Simulation summary

1. Rh4ZnAl3 (space group Pmmm): r2SCAN Rh 4d contribution to N(E_F) in states per eV per Rh atom 0.25, Zn 3d contribution to N(E_F) in states per eV per Zn atom 0.012, Al 3p contribution to N(E_F) in states per eV per Al atom 0.093
2. Ti3Ga5 (space group Cmcm): r2SCAN Ti 3d contribution to N(E_F) in states per eV per Ti atom 0.94, Ga 4s contribution to N(E_F) in states per eV per Ga atom 0.015, Ga 4p contribution to N(E_F) in states per eV per Ga atom 0.13
3. SrLaAg3 (space group Cmcm): r2SCAN Sr 4d contribution to N(E_F) in states per eV per Sr atom 0.43, La 5d contribution to N(E_F) in states per eV per La atom 1.20, La 4f contribution to N(E_F) in states per eV per La atom 0.12, Ag 4d contribution to N(E_F) in states per eV per Ag atom 0.031
4. Mg2IrPd (space group P4/mmm): r2SCAN Ir 5d contribution to N(E_F) in states per eV per Ir atom 0.42, Pd 4d contribution to N(E_F) in states per eV per Pd atom 0.13